compound & system & method & remark & shortest Cd–As separation, defect charge 0 [Å] & Cd off-site displacement, q = 0 [Å] \\
\hline
zinc-blende AlAs & Cd_Al & DD-RSH-CAM & this charge state isn't settled & 2.56 & 0.06 \\